According to PBEsol, AgLi2IrH6 (space group #164) has a cell volume per atom of 10 A^3/atom. According to LDA, Ni5Cu (space group P-6m2) (-1.5% biaxial strain in the (0001) plane) has a magnetic moment per atom of 0.4 Bohr magnetons per atom. At the PBEsol level, TiMo2Ni (space group #166) shows a lowest Γ-point phonon frequency excluding acoustic modes (imaginary reported as negative) of -84.93 cm^-1. At the PBEsol level, Be2Zn5Se2Te5 (space group #160) shows a cell volume per atom of 25 A^3/atom.